DFT results

Formula & Case & Theory & E$_{strained}$ − E$_{unstrained}$ [meV per atom] & Average in-plane stress (tensile positive) [GPa] \\
\hline
delafossite LaCuO$_2$ & +0.8% biaxial strain parallel to (10$\bar{1}$0) & PBEsol & 1.234 & 1.526 \\